{"compound": "indium(II) telluride", "system": "nanosheet, two layers, turned 180°, Te over In", "method": "PBE+D3(BJ)", "computed smallest direct gap [eV]": 1.135}
{"compound": "SnSb₂Te₄", "system": "nanosheet, two layers, parallel, Te over Te", "method": "LDA", "computed smallest direct gap [eV]": 0.621}
{"compound": "Bi₂SeTe₂", "system": "nanosheet, two layers, turned 180°, Te over Te", "method": "HSE06@PBE", "computed smallest direct gap [eV]": 1.042}
{"compound": "moly disulfide", "system": "nanosheet, two layers, turned 180°, S over Mo", "method": "GGA-PBE", "computed smallest direct gap [eV]": 1.751}